Simulation summary

Formula & Space group & Functional & Remark & E_mix (ref. Pb4SSe2Te and Sn4SSe2Te, both Pmmm) [meV per atom] \\
\hline
Sn2Pb2SSe2Te & Pmmm & DFT (LDA) & doubtful: the cell and its end members may not have kept one structure & 3.864 \\